Calculated properties

At the scalar-relativistic r2SCAN level, an isolated pair of neutral Li and Pt atoms (lowest electronic state found, classical scattering by the repulsive part of the potential, by centre-of-mass energy) (remark: not checked against measurements) shows a momentum transfer cross-section σmt at a collision energy of 100 eV of 2.08 Å², a momentum transfer cross-section σmt at a collision energy of 300 eV of 1.16 Å², a momentum transfer cross-section σmt at a collision energy of 1000 eV of 0.533 Å² and a momentum transfer cross-section σmt at a collision energy of 3000 eV of 0.227 Å².
According to scalar-relativistic PBE0, a two-atom system of uncharged Be and C in free space (lowest electronic state found, classical scattering by the repulsive part of the potential, by centre-of-mass energy) (remark: not checked against measurements) has a momentum transfer cross-section σmt at a collision energy of 100 eV of 0.903 Å², a momentum transfer cross-section σmt at a collision energy of 300 eV of 0.384 Å², a momentum transfer cross-section σmt at a collision energy of 1000 eV of 0.130 Å² and a momentum transfer cross-section σmt at a collision energy of 3000 eV of 0.0365 Å².
According to scalar-relativistic ωB97M-V, a two-atom system of uncharged Cl and Ta in free space (lowest electronic state found, classical scattering by the repulsive part of the potential, by centre-of-mass energy) (remark: not checked against measurements) has a momentum transfer cross-section σmt at a collision energy of 100 eV of 4.15 Å², a momentum transfer cross-section σmt at a collision energy of 300 eV of 2.56 Å², a momentum transfer cross-section σmt at a collision energy of 1000 eV of 1.35 Å² and a momentum transfer cross-section σmt at a collision energy of 3000 eV of 0.698 Å².
According to scalar-relativistic PBE0, a system of two uncharged Pd atoms in free space (lowest electronic state found, classical scattering by the repulsive part of the potential, by centre-of-mass energy) (remark: not checked against measurements) has a momentum transfer cross-section σmt at a collision energy of 100 eV of 4.91 Å², a momentum transfer cross-section σmt at a collision energy of 300 eV of 3.17 Å², a momentum transfer cross-section σmt at a collision energy of 1000 eV of 1.83 Å² and a momentum transfer cross-section σmt at a collision energy of 3000 eV of 1.02 Å².